First-principles data

Within RPBE//r²SCAN+rVV10, the etch step (*O)3Si(CH3) + Cl(g) → (*O)3Si(CH2•) + HCl(g) (Cl• taking H) on (101)-oriented α-cristobalite SiO$_{2}$ with 4.9 single surface silanol groups per square nanometer (1.63 nm² supercell) (remark: not checked against measurements; without the halogen atom's spin-orbit coupling) is found to have an E$_{ads}$ of the reactant (negative if bound) of -0.17 eV and an E(separated products) − E(separated reactants) of -0.03 eV.
Within HSE06-D3(BJ)//r²SCAN+rVV10 with a ωB97M-V cluster correction, the etch step (*Ge)Ge(OH)3 + H2O(g) → *GeH + Ge(OH)4(g) (H2O breaking the last Ge-Ge back bond; once the site has reacted with 2 H2O) on H/Ge(100)-(2×1) with H-Ge-Ge-H dimers (1.28 nm² supercell) (remark: not checked against measurements) is found to have an E$_{ads}$ of the reactant (negative if bound) of -0.43 eV.